First-principles data

When Y transport along the (10-11)/[1-210] symmetric tilt grain boundary in hexagonal close-packed Ru is calculated with PBEsol (remark: the same calculation in r2SCAN missed its lab check), the migration barrier of the pair of substitutional Y and a vacancy on Ru sites (along [1-210]) is 2.54 eV and the migration barrier of the pair of substitutional Y and a vacancy on Ru sites (along [10-1-2]) is 3.29 eV.